{"compound": "β-beryllium monoxide", "system": "Si_Be center, site fraction 1/16", "method": "DFT-r2SCAN", "energy of substitution [eV]": 6.60}
{"compound": "Hg₃Se₂Te", "space_group": "Pmm2", "system": "Al_Hg center (site 4 of 4), site fraction 1/12", "method": "r²SCAN+D4", "remark": "doubtful", "energy of substitution [eV]": -1.09}
{"compound": "molybdenum mononitride", "space_group": "P3m1", "system": "Sc_Mo center, site fraction 1/18", "method": "PET-MAD-S 1.6 (machine-learned potential)", "energy of substitution [eV]": -3.56}
{"compound": "Cu₁₁NiPt₄", "space_group": "Fmmm", "system": "Au_Cu center (site 5 of 5), site fraction 1/22", "method": "r²SCAN+SOC", "remark": "doubtful: it includes the strain energy of another functional's geometry", "energy of substitution [eV]": 0.27}
{"compound": "ScPt6Zn", "space_group": "P4/mmm", "system": "Mg substituting for Zn, 1 in 4", "method": "DFT-r2SCAN", "energy of substitution [eV]": -0.96}
{"compound": "Bi₃AsS₆", "space_group": "Cmc2₁", "system": "Sb_S center (next to 1 As and 3 Bi), site fraction 1/24", "method": "DFT-r2SCAN", "energy of substitution [eV]": 1.69}
{"compound": "ordered CuAlS₁.₅Se₀.₅", "space_group": "C2", "system": "Pb_Al center, site fraction 1/8", "method": "DFT (LDA)", "remark": "doubtful: it includes the strain energy of another functional's geometry", "energy of substitution [eV]": 2.86}
{"compound": "PtHfSi", "space_group": "Pnma", "system": "Ga_Si center, site fraction 1/8", "method": "DFT-HSE06", "energy of substitution [eV]": 0.74}
{"compound": "Bi₃Sb₃Se₂Te₇", "space_group": "P3m1", "system": "Br_Te center (site 7 of 7), site fraction 1/21", "method": "vdW-DF2", "remark": "doubtful: it includes the strain energy of another functional's geometry", "energy of substitution [eV]": -1.13}
{"compound": "PtFe₃N", "space_group": "R-3m", "system": "P_N center, site fraction 1/7", "method": "DFT-r2SCAN", "energy of substitution [eV]": 2.06}
{"compound": "NbFeIrNi", "space_group": "Pmmm", "system": "Pt substituting for Ni, 1 in 8", "method": "BEEF-vdW", "remark": "doubtful: it includes the strain energy of another functional's geometry", "energy of substitution [eV]": -0.37}
{"compound": "SnSi₅Ge₆", "space_group": "P2", "system": "P_Ge center (next to 3 Si and 1 Sn), site fraction 1/12", "method": "DFT-PBEsol", "remark": "doubtful", "energy of substitution [eV]": 0.22}